First-principles data

| Crystal | Space group | Case | Method | Specific surface energy [J/m^2] |
|---|---|---|---|---|
| (010) MgLa2Pt2Al3 surface | Cm | 4.3 Å film | GGA-PBEsol | 1.3 |